First-principles data

r2SCAN run on La4Ir2Sn3Ge2 [C2/m] finished: nearest neighbours (Ir–Ge) = 2.56 Å, nearest neighbours (Ir–Sn) = 2.68 Å, nearest neighbours (La–Ge) = 3.12 Å
r2SCAN+rVV10 run on monoclinic Pm1 Pr1 Rb2 Se4 [P2/m] finished: nearest neighbours (Pm–Se) = 2.96 Å, nearest neighbours (Pr–Se) = 2.99 Å, nearest neighbours (Rb–Se) = 3.42 Å
r2SCAN run on orthorhombic Co1 In4 Mg1 [Pmma] finished: nearest neighbours (Co–In) = 2.57 Å, nearest neighbours (Mg–Co) = 2.66 Å
r2SCAN+U run on Na3NiO3 [P-1] finished: nearest neighbours (Ni–O) = 1.81 Å, nearest neighbours (Na–O) = 2.24 Å
r2SCAN run on Y3O2N [Pnma] finished: nearest neighbours (Y–N) = 2.36 Å, nearest neighbours (Y–O) = 2.40 Å
r2SCAN run on orthorhombic Ca3 Ga2 Zn1 [Cmmm] finished: nearest neighbours (Ca–Ga) = 3.15 Å, nearest neighbours (Ca–Zn) = 3.16 Å
r2SCAN+rVV10 run on monoclinic Ga1 Se2 Te1 Y4 [P2/m] finished: nearest neighbours (Y–Ga) = 2.85 Å, nearest neighbours (Y–Se) = 2.86 Å, nearest neighbours (Y–Te) = 3.02 Å
r2SCAN run on orthorhombic Cr3 Rh5 [Cmmm] finished: nearest neighbours (Cr–Rh) = 2.65 Å